Calculated properties

Task: estimate the r²SCAN+U shifted to the HSE06 gap result for K2Mn(SO4)F3 (space group P21/c).
Answer: energy at which direct absorption first reaches 1 per micrometre 4.46 eV, calculated offset of the absorption onset above the band gap 0.93 eV, energy at which direct absorption first reaches 10 per micrometre 4.67 eV, direct-transition absorption coefficient α(589 nm) 0.00 per μm and maximum theoretical PV efficiency for a 0.5-micrometer-thick absorber (direct absorption only) 0.2 %

Task: estimate the r²SCAN+rVV10 shifted to the HSE06 gap result for monoclinic Ca(SH)Cl (space group C2/m).
Answer: energy at which direct absorption first reaches 1 per micrometre 5.61 eV, calculated offset of the absorption onset above the band gap 0.59 eV, energy at which direct absorption first reaches 10 per micrometre 5.92 eV, direct-transition absorption coefficient α(589 nm) 0.00 per μm and maximum theoretical PV efficiency for a 0.5-micrometer-thick absorber (direct absorption only) 0.0 %

Task: estimate the r²SCAN shifted to the HSE06 gap result for hexagonal Ca10Si3O12(SO4)3F2 (space group P-6).
Answer: energy at which direct absorption first reaches 1 per micrometre 7.33 eV, calculated offset of the absorption onset above the band gap 0.97 eV, energy at which direct absorption first reaches 10 per micrometre 7.67 eV, direct-transition absorption coefficient α(589 nm) 0.00 per μm and maximum theoretical PV efficiency for a 0.5-micrometer-thick absorber (direct absorption only) 0.0 %

Task: estimate the r²SCAN+rVV10 shifted to the HSE06 gap result for monoclinic RbKHfS3 (space group C2/c).
Answer: energy at which direct absorption first reaches 1 per micrometre 3.40 eV, calculated offset of the absorption onset above the band gap 0.24 eV, energy at which direct absorption first reaches 10 per micrometre 3.59 eV, direct-transition absorption coefficient α(589 nm) 0.00 per μm and maximum theoretical PV efficiency for a 0.5-micrometer-thick absorber (direct absorption only) 1.6 %